- monoclinic PuYLi2S4 in P2/m, No. 10: r²SCAN m*_DOS (electrons) 11 m0, Nc at room temperature 9.3e+20 per cm³, E(next same-spin CB) − E(lowest CB) 0.12 eV, spin splitting between the conduction band edges 0.60 eV, hole effective mass 1.1 m0, m*_DOS,h 1.7 m0
- C16H14CdO7 in P-1: r2SCAN+rVV10 m*_DOS (electrons) 7.7 m0, Nc at room temperature 5.3e+20 per cm³, energy offset of the second conduction band from the first 0.02 eV, m*_DOS,h 13 m0, valence band effective density of states Nv at room temperature 1.1e+21 per cm³, energy spacing of the two uppermost valence bands 0.31 eV
- Gd2WO6 in P2/c: r²SCAN m*_DOS (electrons) 5.4 m0, Nc at room temperature 3.2e+20 per cm³, E(next same-spin CB) − E(lowest CB) 0.00 eV, hole effective mass 8.7 m0, m*_DOS,h 7.1 m0, valence band effective density of states Nv at room temperature 4.8e+20 per cm³
- monoclinic C5H4OS3 in P21/c, No. 14: r2SCAN+rVV10 m*_DOS (electrons) 9.2 m0, Nc at room temperature 7e+20 per cm³, energy offset of the second conduction band from the first 0.00 eV, hole effective mass 20 m0, m*_DOS,h 17 m0, valence band effective density of states Nv at room temperature 1.8e+21 per cm³
- triclinic KSiSe3 in P-1, No. 2: r2SCAN+rVV10 m*_DOS (electrons) 2.0 m0, Nc at room temperature 7e+19 per cm³, energy offset of the second conduction band from the first 0.70 eV, hole effective mass 1.2 m0, m*_DOS,h 2.1 m0, valence band effective density of states Nv at room temperature 7.8e+19 per cm³
- K2(N3)I in P4/mbm: r²SCAN m*_DOS (electrons) 0.84 m0, Nc at room temperature 1.9e+19 per cm³, energy offset of the second conduction band from the first 0.30 eV, hole effective mass 1.2 m0, m*_DOS,h 4.2 m0, valence band effective density of states Nv at room temperature 2.1e+20 per cm³
- monoclinic U2CeTl3Se6 in C2/m, No. 12: r2SCAN+rVV10 m*_DOS (electrons) 11 m0, Nc at room temperature 9.1e+20 per cm³, E(next same-spin CB) − E(lowest CB) 0.00 eV, hole effective mass 3.1 m0, m*_DOS,h 5.1 m0, valence band effective density of states Nv at room temperature 2.9e+20 per cm³
- Cs2PaI6 in Fm-3m: r2SCAN+rVV10 m*_DOS (electrons) 11 m0, Nc at room temperature 8.8e+20 per cm³, E(next same-spin CB) − E(lowest CB) 0.00 eV, m*_DOS,h 20 m0, valence band effective density of states Nv at room temperature 2.2e+21 per cm³, E(VB) − E(VB−1) in the spin channel of the valence-band maximum 1.44 eV
- TeS2O8 in C2/m: r2SCAN+rVV10 m*_DOS (electrons) 1.2 m0, Nc at room temperature 3.1e+19 per cm³, energy offset of the second conduction band from the first 2.27 eV, hole effective mass 7.2 m0, m*_DOS,h 14 m0, valence band effective density of states Nv at room temperature 1.4e+21 per cm³
- tetragonal Sr2Ba2Sb2S in I4/mmm, No. 139: r2SCAN+rVV10 m*_DOS (electrons) 0.36 m0, Nc at room temperature 5.4e+18 per cm³, energy offset of the second conduction band from the first 0.58 eV, hole effective mass 0.69 m0, m*_DOS,h 1.6 m0, valence band effective density of states Nv at room temperature 5.2e+19 per cm³
- monoclinic Rb2SbB3O8 in P21/c, No. 14: r²SCAN m*_DOS (electrons) 0.68 m0, Nc at room temperature 1.4e+19 per cm³, energy offset of the second conduction band from the first 0.38 eV, hole effective mass 21 m0, m*_DOS,h 18 m0, valence band effective density of states Nv at room temperature 2e+21 per cm³
- triclinic C19H18N2 in P-1, No. 2: r2SCAN+rVV10 m*_DOS (electrons) 12 m0, Nc at room temperature 1e+21 per cm³, energy offset of the second conduction band from the first 0.11 eV, hole effective mass 3.3 m0, m*_DOS,h 6.4 m0, valence band effective density of states Nv at room temperature 4.1e+20 per cm³
- triclinic strontium orthotellurate in P-1, No. 2: r²SCAN m*_DOS (electrons) 0.52 m0, Nc at room temperature 9.3e+18 per cm³, energy offset of the second conduction band from the first 0.52 eV, hole effective mass 22 m0, m*_DOS,h 13 m0, valence band effective density of states Nv at room temperature 1.2e+21 per cm³
- monoclinic CoNiCa2Si4O12 in C2, No. 5: r2SCAN+U m*_DOS (electrons) 25 m0, Nc at room temperature 3.1e+21 per cm³, E(next same-spin CB) − E(lowest CB) 0.30 eV, m*_DOS,h 18 m0, valence band effective density of states Nv at room temperature 1.9e+21 per cm³, E(VB) − E(VB−1) in the spin channel of the valence-band maximum 0.03 eV
- Fr2AgSbCl6 in Fm-3m: r2SCAN+rVV10 m*_DOS (electrons) 0.93 m0, Nc at room temperature 2.2e+19 per cm³, energy offset of the second conduction band from the first 1.85 eV, hole effective mass 0.43 m0, m*_DOS,h 1.2 m0, valence band effective density of states Nv at room temperature 3.1e+19 per cm³
- trigonal HfInCsF6 in P312, No. 149: r²SCAN m*_DOS (electrons) 1.7 m0, Nc at room temperature 5.8e+19 per cm³, energy offset of the second conduction band from the first 1.48 eV, hole effective mass 6.7 m0, m*_DOS,h 9.0 m0, valence band effective density of states Nv at room temperature 6.8e+20 per cm³